Computed values

With PBEsol on HSE06 geometries, we obtain for Ga-site Ca in GaN (gallium(III) nitride) (charge 0, spin 1/2, about Cs symmetry, nucleus: Ga with 4 N at 1.92 to 1.98 Å, 1.98 Å from the atom with the most spin) (remark: the isotropic part lacks core polarization) a ⁶⁹Ga isotropic hyperfine coupling of -52.5 MHz and a b(⁶⁹Ga) (axial hf term, A∥ = a + 2b) of -1.94 MHz.